| Crystal | Symmetry | Method | Result |
|---|---|---|---|
| tetragonal KHgF | P4/nmm | PET-MAD-S 1.6 (machine-learned potential) | elastic constant C44 2.50 GPa; Poisson's ratio (Hill average) 0.346; longitudinal speed of sound in a polycrystal 2.258 km/s; transverse speed of sound in a polycrystal 1.096 km/s; elastic Debye temperature 126.8 K |
| tetragonal MgIrZn2 | P4/mmm | SevenNet-0 (machine-learned potential) | elastic constant C44 23.83 GPa; Poisson's ratio (Hill average) 0.427; longitudinal speed of sound in a polycrystal 3.994 km/s; transverse speed of sound in a polycrystal 1.427 km/s; elastic Debye temperature 196.6 K |
| trigonal TaVN2 | P31m | DFT-PBEsol | elastic constant C44 176.0 GPa; Poisson's ratio (Hill average) 0.258; longitudinal speed of sound in a polycrystal 7.182 km/s; transverse speed of sound in a polycrystal 4.102 km/s; elastic Debye temperature 626.1 K |
| tetragonal Ba2CaRuS6 | I4/m | SevenNet-l3i5 (machine-learned potential) | elastic constant C44 15.09 GPa; Poisson's ratio (Hill average) 0.352; longitudinal speed of sound in a polycrystal 4.263 km/s; transverse speed of sound in a polycrystal 2.034 km/s; elastic Debye temperature 235.1 K |
| tetragonal WRu3In2 | P4/mmm | PET-OMat-S (machine-learned potential) | elastic constant C44 89.63 GPa; Poisson's ratio (Hill average) 0.325; longitudinal speed of sound in a polycrystal 4.814 km/s; transverse speed of sound in a polycrystal 2.453 km/s; elastic Debye temperature 322.7 K |
| tetragonal Ga4NAs2Sb | I-4 | DFT-PBEsol | elastic constant C44 54.83 GPa; Poisson's ratio (Hill average) 0.271; Vickers hardness (empirical estimate) 6.458 GPa; longitudinal speed of sound in a polycrystal 4.872 km/s; transverse speed of sound in a polycrystal 2.733 km/s; elastic Debye temperature 331.1 K |
| hexagonal Nb4SnC2P | P-6m2 | DFT-PBEsol | elastic constant C44 130.8 GPa; Poisson's ratio (Hill average) 0.271; longitudinal speed of sound in a polycrystal 6.629 km/s; transverse speed of sound in a polycrystal 3.713 km/s; elastic Debye temperature 505.2 K |
| tetragonal ZnSm2Y | P4mm | PET-OMat-S (machine-learned potential) | elastic constant C44 31.31 GPa; Poisson's ratio (Hill average) 0.257; longitudinal speed of sound in a polycrystal 3.290 km/s; transverse speed of sound in a polycrystal 1.882 km/s; elastic Debye temperature 203.6 K |
| rhombohedral sodium antimony disulfide | R3m | PET-OMAD-S (machine-learned potential) | elastic constant C44 10.49 GPa; Poisson's ratio (Hill average) 0.306; longitudinal speed of sound in a polycrystal 4.237 km/s; transverse speed of sound in a polycrystal 2.238 km/s; elastic Debye temperature 262.6 K |
| cubic HfAgZn2 | F-43m | DFT-HSE06 | elastic constant C44 53.44 GPa; Poisson's ratio (Hill average) 0.373 |
| Hg7S5Se2 | R3m | Stillinger-Weber (force field) | elastic constant C44 20.22 GPa; Poisson's ratio (Hill average) 0.341; longitudinal speed of sound in a polycrystal 3.438 km/s; transverse speed of sound in a polycrystal 1.688 km/s; elastic Debye temperature 190.7 K |
| RaMgPH | P3m1 | PET-MAD-S 1.6 (machine-learned potential) | elastic constant C44 21.36 GPa; Poisson's ratio (Hill average) 0.308; longitudinal speed of sound in a polycrystal 3.679 km/s; transverse speed of sound in a polycrystal 1.936 km/s; elastic Debye temperature 224.8 K |
| tetragonal Pd2AuCu | P4/mmm | EAM (force field) | elastic constant C44 66.05 GPa; Poisson's ratio (Hill average) 0.377; longitudinal speed of sound in a polycrystal 4.082 km/s; transverse speed of sound in a polycrystal 1.812 km/s; elastic Debye temperature 249.0 K |
| rhombohedral HgCd2S2Se | R3m | DFT-PBEsol | elastic constant C44 13.59 GPa; Poisson's ratio (Hill average) 0.374; longitudinal speed of sound in a polycrystal 3.599 km/s; transverse speed of sound in a polycrystal 1.615 km/s; elastic Debye temperature 182.9 K |
| tetragonal TaNbRu3Co3 | P4mm | SevenNet-0 (machine-learned potential) | elastic constant C44 60.83 GPa; Poisson's ratio (Hill average) 0.408; longitudinal speed of sound in a polycrystal 4.973 km/s; transverse speed of sound in a polycrystal 1.956 km/s; elastic Debye temperature 276.9 K |
| tetragonal CuIn4AlS8 | P-42m | PET-OMat-S (machine-learned potential) | elastic constant C44 25.44 GPa; Poisson's ratio (Hill average) 0.260; longitudinal speed of sound in a polycrystal 3.956 km/s; transverse speed of sound in a polycrystal 2.253 km/s; elastic Debye temperature 255.2 K |